Calculated properties

## amorphous 43.5SnO₂–38.8ZnO–17.6Ga₂O₃ (mol%)
r²SCAN+rVV10 results
remark: a learned potential made the glass
ρ: 6.022 g/cm3
Young's modulus (Y): 117 GPa
average cation CN: 5.04
bond length (mean): 2.001 Å
formation energy E_f: -1.79 eV atom⁻¹

## a-Ge₂₇Te₆₃Se₁₀
r²SCAN+rVV10 results
remark: a learned potential made the glass
ρ: 5.221 g/cm3
Young's modulus (Y): 19.6 GPa
average coordination number: 2.60
bond length (mean): 2.636 Å
formation energy E_f: 0.0232 eV atom⁻¹